First-principles data

With DFT (PBEsol), we obtain for O3-LiMoO2(10-10) surface (5.6 Å thick film) a vacuum work function of 4.17 eV.
Calculations on a nanosheet of Cu2Sb2Se5 (space group C2/m, monoclinic) (1-layer slab) with vdW-DF2 yield a ΔH_f of -0.10 eV/atom.
Calculations on a (101) film of V8Sn (about 12 Å thick ({310} on the underlying cubic axes), with Pb for the outermost Sn) with DFT (PBEsol) yield an average DOS within approximately ±0.2 eV of the Fermi level of 1.163 states/eV per atom.
Calculations on In2Al(001) surface (space group C2/c, monoclinic) (13.3 Å thick film) with hybrid DFT (HSE06) yield a vacuum work function of 3.95 eV.
Calculations on Be3Mn4Si3O12Se (space group P-43n) with hybrid DFT (HSE06) (remark: not the ground state) yield a Voigt–Reuss–Hill shear modulus of 48.33 GPa, a Hill Young's modulus E_H of 128.2 GPa, a C11 of 174.6 GPa, a C12 of 96.74 GPa, a C44 of 55.86 GPa and a highest spin magnetic moment among all atomic sites of 4.333 Bohr magnetons.
With DFT (r2SCAN), we obtain for Ni substituting for Ga in Heusler Co2MnGa (space group Fm-3m) (25% Ni) an average DOS within approximately ±0.4 eV of the Fermi level of 0.836 states/eV per atom, a spin polarization around the Fermi energy of -21.47 %, a total magnetic moment per cell of 22.23 Bohr magnetons and a highest spin magnetic moment among all atomic sites of 3.150 Bohr magnetons.
Calculations on Mg4IrPdGe2 (space group P-6m2) with SevenNet-l3i5 (machine-learned potential) yield a C44 of 20.01 GPa and a Poisson's ratio ν_H in the Hill approximation of 0.376.
Calculations on a neutral Se-site vacancy (site 3 of 8) in Ta2Sn3S2Se8 (space group P3m1, trigonal) (supercell size: 45 atoms) with HSE06+D3(BJ) (remark: doubtful: the cells may differ in a second way, such as a distortion that only some of them made, so their differences needn't come from the stated change) yield an average DOS within approximately ±0.4 eV of the Fermi level of 0.140 states/eV per atom.
Calculations on Cs on the K site in rhombohedral perovskite KNbO3 (1 out of 9) with hybrid DFT (HSE06) yield a computed width of the largest electronic gap close to E_F of 3.624 eV and a computed HOMO-LUMO gap of 3.624 eV.
With TM, we obtain for Ba6PN2 (space group C2/m, monoclinic) a computed band gap of 0.00 eV.
Calculations on Rh2O3(II)-type Ga2O3(100) surface (3.7 Å thick film) with hybrid DFT (HSE06) yield a mean distance to the closest neighbouring atom of 1.892 angstrom, a slab thickness d between the centres of the outermost atoms of 2.323 angstrom and a shortest nearest-neighbor distance of 1.887 angstrom.
Calculations on WRu2 (space group I41/amd) with DFT (PBEsol) yield a mean atomic volume of 14.2 Å^3/atom.
Calculations on Ir on the Pt site in LiLaPtSn (space group F-43m, cubic) (1 out of 8) with DFT (PBEsol) yield a substitution energy of 1.27 eV.
With hybrid DFT (HSE06), we obtain for BaSrGa4Te8 (space group C222) (remark: doubtful: it includes the strain energy of another functional's geometry) a SrGa2Te4–BaGa2Te4 mixing energy (Cccm endmembers as reference) of 0.808 meV per atom.
With hybrid DFT (HSE06), we obtain for As substituting for N (next to 1 Hf, 4 Nb and 1 Ti) in HfTi2NbN4 (space group P4mm) (1 in 16) an average DOS within approximately ±0.4 eV of the Fermi level of 0.232 states/eV per atom.
Calculations on Se on the O site in rutile TiO2 (1 out of 32) with hybrid DFT (HSE06) yield a computed width of the largest electronic gap close to E_F of 2.572 eV and a computed HOMO-LUMO gap of 2.572 eV. When undoped TiO2 (rutile, P42/mnm) is measured, the band gap is 3.1 eV (nominal reported gap).